Crystal & Space group & System & Method & Remark & Result \\
\hline
H2C2O4-mediated scission of the Ta–O bond of the Ta$_{2}$O$_{5}$ cluster model TaO(OH)$_{2}$-OTaO(OH)$_{2}$ in water & - & 3 additional explicit water molecules, 1 M etchant, pathway in which the metal first binds the incoming group & PBE0-D3(BJ)/SMD//B3LYP-D4 & this method missed its lab check; the change with temperature is unreliable; the metal has fewer neighbors than in many solids, so may react far more easily than its film; the metal may hold too few waters; ωB97M-V's barriers on metals are below measured ones; forms with a further bridge, which can be much lower, were left out & log10 of the Eyring rate per bond in s⁻¹ (80 °C, 1 mol/L of etchant) 4.1 \\
reaction RhCp(CO)2(g) + 29/2 O3(g) → Rh(s) + 7 CO2(g) + 29/2 O2(g) + 5/2 H2O(g) & - & - & rev-vdW-DF2 & this method missed its lab check, putting depositions too far uphill & electronic reaction energy -50.47 eV; reaction free energy with each gas at 1 bar (200 °C) -55.78 eV; reaction free energy with each gas at 1 bar (300 °C) -56.95 eV; reaction free energy with each gas at 1 bar (400 °C) -58.09 eV \\
a free-standing (110) film of 6 cation layers cut from rutile (P42/mnm) TiO2 & - & 2×1 cell, bare, doped with 1 N for O and 1 F for O per 38 Å² cell, dopants in the outermost cation layer & PBEsol on r²SCAN+rVV10 geometries & the same calculation in r2SCAN+rVV10 missed its lab check & segregation energy from the film's middle (negative if favorable) -0.399 eV per N \\
alpha-quartz silicon(IV) oxide & No. 154 & Sn$_{Si}$-Li$_{i}$ complex, ground-state configuration in each charge state & HSE06 & not checked against measurements & relaxation volume (charge +1, Fermi level at the valence band top) 16.1 Å³; relaxation volume (charge +1, Fermi level at the conduction band bottom) 32.9 Å³; slope of the formation energy with tensile biaxial strain in the (001) plane (charge +1, Fermi level at the valence band top) -80 meV/%; slope of the formation energy with tensile strain under uniaxial stress along [100] (charge +1, Fermi level at the valence band top, minimum over orientations) -59 meV/%; slope of the formation energy with tensile strain under uniaxial stress along [100] (charge +1, Fermi level at the valence band top, maximum over orientations) 3 meV/% \\
cubic scandium sesquioxide & - & point defect V$_{Sc}$, 6-fold O-coordinated Sc site, mean distance 2.12 Å, total magnetic moment 1 μB for q = +2 and 0 μB for q = +1 & r2SCAN & the same atoms are lower as another defect; the spin is unsure; may be a broken-symmetry spin state; this method missed its lab check & transition level above valence band (+2/+1) 0.03 eV; transition level below conduction band (+2/+1) 4.41 eV \\
bixbyite In2O3 & Ia-3 & N on O's site, charge +3, C1 symmetry, local vibrational mode: the only one, mainly a stretch of O-N & HSE06 at r²SCAN's lattice & its lab check passed, but had no case like this & harmonic wavenumber 1481 cm-1 \\
amorphous InGaZnO$_{4}$ capped with amorphous Al$_{2}$O$_{3}$ & - & O atom (bonded to 1 Ga at 1.84 Å, 1 Zn at 2.04 Å and 1 In at 2.16 Å; 2.7 Å from the defect's centre; 1.7 Å into the amorphous InGaZnO4 from the interface) at an O vacancy (charge 0; 3.9 Å into the amorphous InGaZnO4 from the interface) in a stack & PBEsol ΔSCF on HSE06 geometries & atoms' shifts narrowly missed their lab check; one small model of the interface; includes a wider rearrangement of the stack & core-level O 1s binding-energy shift (relative to the same atom without the defect) 0.05 eV; initial-state part of the O 1s shift (relative to the same atom without the defect) 0.32 eV; final-state (screening) part of the O 1s shift (relative to the same atom without the defect) -0.27 eV \\
gallium monoarsenide & - & B$_{Ga}$-Mg$_{Ga}$ complex, charge -1, Cs symmetry, local vibrational mode: the highest of 6 & r2SCAN & - & isotope shift of the harmonic wavenumber (¹⁰B in place of ¹¹B at the defect's B) 24.0 cm-1 \\
aqueous Ge-Si scission with NH$_{2}$O⁻ as the etching species (GeH$_{2}$(OH)-SiH$_{3}$ cluster for SiGe) & - & 3 additional explicit H₂O, etchant at 1 mol L⁻¹, associative reaction path & r²SCAN-D4/SMD//B3LYP-D4 & this method missed its lab check & Gibbs energy of the product complex relative to the separated reactants (25 °C) -10.6 kJ/mol \\
β-trisilicon tetranitride & - & C$_{Si}$-Ti$_{Si}$ complex, net magnetization 1 μB (q = +1), 0 μB (q = 0), metastable geometry for q = +1 & HISS & such barriers missed their lab check, and real ones can be far lower & classical capture barrier from the configuration-coordinate curves (hole capture at charge 0) 0.04 eV; Marcus capture barrier (hole capture at charge 0) 0.05 eV \\
one Cd atom on a perfect GaSe monolayer without a substrate & - & - & HSE06+rVV10 on r²SCAN+rVV10 geometries & the same calculation in r2SCAN+rVV10 missed its lab check & binding energy (at its deepest site, against the free atom, positive if bound) 0.18 eV; energy relative to the free atom (at the transition state for passing through) 2.04 eV \\
gaseous Re(OH)2 & - & name: dihydroxorhenium & binary-encounter-Bethe (BEB) theory on G0W0 levels//ωB97X-D3(BJ) & not checked against measurements; a ground state's spin is unsure & total electron-impact ionization cross section at 50 eV 9.99 Å²; total electron-impact ionization cross section at 70 eV 10.5 Å²; total electron-impact ionization cross section at 100 eV 10.3 Å²; total electron-impact ionization cross section at 200 eV 8.39 Å²; total electron-impact ionization cross section at 500 eV 5.06 Å²; total electron-impact ionization cross section at 1000 eV 3.10 Å² \\